Computed values

Crystal; Case; Theory; Remark; Result
amorphous SiO2 with 4.1 OH/nm²; (tert-butylimido)tris(dimethylamido)tantalum adsorbed, surface cell area 1.45 nm², p = 10 Pa; transition-state theory on r2SCAN+rVV10; "not checked against measurements; one patch of a glass that a learned potential made; the slab has a lower form"; log10 of the equilibrium fractional coverage by the intact molecule, ignoring reactions (250 °C) -3.3
bare (110) face of tungsten; "SiH2I2 adsorbed on a full inhibitor layer of butanethiol (bound by BuSH → C4H9* + S* + ½ H2; 2.7 per nm²), less one molecule per cell,, surface cell area 1.48 nm², p = 10 Pa"; transition-state theory on r2SCAN+rVV10; "not checked against measurements; with estimated vibrations"; log10 of the equilibrium fractional coverage by the intact molecule, ignoring reactions (400 °C) 0.0